Calculated properties

We ran GGA-PBE on Sc3SN2 in Immm and found that its D_calc is 3.969 g/cc, its mean distance to the closest neighbouring atom is 2.254 Å, its lattice constant a is 3.296 Å, its b-axis lattice constant is 4.878 Å, its lattice parameter c is 10.15 Å and its mean separation ⟨d⟩ between sulfur and its 6 closest neighbors is 2.519 Å.